r2SCAN+rVV10 predicts that ordered PdSe0.5S0.5 (space group P2_1/c, No. 14) has a V/N of 18 Å3/atom. r²SCAN predicts that CrThS3 (space group Pnma, No. 62) has a largest atomic magnetic moment of 3.26 μB, a saturation magnetization of 0.00 T and an E(lowest non-FM order) − E(FM) of -10 meV per magnetic atom. diffusion Monte Carlo on cohesion (with LDA's fixed nodes, against r2SCAN+rVV10) predicts that bromine(V) fluoride (space group P-1, No. 2) has a cohesive energy correction ΔE_coh from diffusion quantum Monte Carlo of -0.30 eV atom⁻¹. r²SCAN gives Sc2WB6 (space group R-3m) a shear modulus of 252 GPa and an E of 566 GPa. r²SCAN predicts that ordered Zr2.5Ti0.5N (space group C2, No. 5) has a formation energy of -1.0 eV atom⁻¹. r²SCAN gives Mo3B(011) surface (space group Cmcm, No. 63) an E_vac − EF of 4.6 eV. HSE06 gives Ba3IrO6 (space group I4/m, No. 87) a calculated minimum direct energy gap of 2.01 eV. r²SCAN predicts that ordered W0.8Mo0.2(310) surface (space group I4/m, No. 87) has a surface energy γ of 3.4 J m⁻². r²SCAN predicts that Ca3LaGaSb4 (space group Pmmm, No. 47) has a ρ of 4.81 g/cm^3, a formation energy ΔEcp relative to the most competing phases of 275 meV per atom, a cohesive energy of 3.42 eV atom⁻¹ and a density of states at the Fermi level of 0.31 per eV per atom. r²SCAN predicts that MnHfTi4N5 (space group P4/nmm) has a ρ of 7.25 g/cm^3, a formation energy ΔEcp relative to the most competing phases of 44 meV per atom, a cohesive energy of 6.47 eV atom⁻¹ and a density of states at the Fermi level of 0.46 per eV per atom. r2SCAN+U predicts that ludwigite Ni2MnO2(BO3) has a largest atomic magnetic moment of 3.39 μB, a saturation magnetization of 0.00 T and an E(lowest non-FM order) − E(FM) of -20 meV per magnetic atom. r2SCAN+rVV10 gives BiGaO2(CO3) (space group P2_1/c, No. 14) a formation energy of -1.6 eV atom⁻¹. r²SCAN predicts that GaTi2TaO8(211) surface (space group P2/c, No. 13) has an ionization potential (IP) of 7.9 eV. r2SCAN+U predicts that LaCoInO5 (space group P2_1/c, No. 14) has a ρ of 6.75 g/cm^3 and a formation energy ΔEcp relative to the most competing phases of 83 meV per atom. r²SCAN gives Fe4Co3Al (space group P4/mbm) a net magnetic moment μ of 1.9 μB/atom. r2SCAN+U predicts that AlWO4 (space group P-1) has a bulk modulus K of 249 GPa. r²SCAN predicts that BaAg3P (space group Cmcm) has a formation energy of -0.3 eV atom⁻¹. RPBE against the same mixture predicts that Ni2Be3B (space group P63/mmc) (compare: mixture) has a RPBE formation energy with respect to the mixture of competing phases of 49 meV per atom. r2SCAN+rVV10 gives PmP2O6Br (space group P2_1, No. 4) a ρ of 3.51 g/cm^3 and a formation energy ΔEcp relative to the most competing phases of 59 meV per atom. HSE06 predicts that In6ReO12 (space group R-3) has a calculated energy band gap of 1.5 eV. r²SCAN gives Ni12Ga7GeAs4(101) surface (space group Pm, No. 6) (without spin polarization) a surface energy γ of 1.5 J m⁻². r²SCAN gives Li2Mn2GaTe5 (space group Cc, No. 9) a calculated energy band gap of 0.0 eV. r2SCAN, harmonic gives K2NiF4-type Ca2SiO4 (space group I4/mmm) a lowest zone-center optical phonon frequency from r2SCAN (imaginary modes shown as negative) of 202 cm-1, a r2SCAN maximum zone-center phonon frequency without the nonanalytic correction of 742 cm-1, a r2SCAN frequency of the softest cell-doubling mode (imaginary shown as negative) of 115 cm-1, a largest imaginary phonon frequency (r2SCAN, given as negative, 0 if none) of 0 cm-1, a maximum phonon frequency (r2SCAN) of 879 cm-1 and a first moment of the normalized r2SCAN phonon density of states of 404 cm-1. r²SCAN predicts that zinc monoxide (space group P6_3/mmc, No. 194) has a ρ of 6.91 g/cm^3, a formation energy ΔEcp relative to the most competing phases of 150 meV per atom and a cohesive energy of 3.64 eV atom⁻¹. In the lab, ZnO (P63mc) shows a cohesive energy of 3.7735 eV per atom (enthalpy of atomisation at 298.15 K). In the lab, ZnO (zincite, P63mc) shows a density of 5.67 g/cm³. r²SCAN predicts that YRhZnSi (space group P2_12_12_1, No. 19) has a ρ of 6.87 g/cm^3, a formation energy ΔEcp relative to the most competing phases of 149 meV per atom, a cohesive energy of 4.69 eV atom⁻¹ and a density of states at the Fermi level of 0.43 per eV per atom. r²SCAN gives Na2MgMn2P2H2 (space group Cmce) a largest atomic magnetic moment of 3.69 μB, a saturation magnetization of 0.00 T and an E(lowest non-FM order) − E(FM) of -569.8 meV per magnetic atom. r²SCAN predicts that cesium strontium iodide (space group Pnma, No. 62) has a formation energy of -1.9 eV atom⁻¹. r²SCAN predicts that VMoC (space group P31m, No. 157) has a formation energy of -0.4 eV atom⁻¹. DD-r2SCANH with spin-orbit coupling gives Rb4NaGeO3(NH)(NH2) (space group P-1) a calculated energy band gap of 4.9 eV. r²SCAN gives Y3Si (space group Pnma, No. 62) a formation energy of -0.5 eV atom⁻¹. r²SCAN gives BIBO (BIBO) a shear modulus of 32 GPa and an E of 79 GPa. r²SCAN gives Ag2AlSn3Ge3 (space group P6_3/mmc, No. 194) a net magnetic moment μ of 0.0 μB/atom.